DFT results

PET-MAD-S 1.6 (machine-learned potential) run on K2N2F (C2/m) finished: volume = 18.2 Å³/atom
DFT-LDA run on TaRh2Al (I4/mmm), (100) surface, 10.1 Å film finished: work function = 4.86 eV